First-principles data

Au(001)/P4mm-KNbO3(001)/Au(001) junction in short circuit, 16 cation planes thick, ending in NbO2 below and KO above, fcc Au strained to fit the film, abrupt single-domain model, polarized toward the top interface, at the interface that the polarization points away from by r²SCAN+rVV10 (remark: not checked against measurements) => interfacial Nb–Au contact density (Nb in the film, Au in the electrode) 6.3 per nm², closest Nb(film)···Au(electrode) contact 3.02 Å, mean contact distance between the film's niobium and the electrode's gold atoms 3.02 Å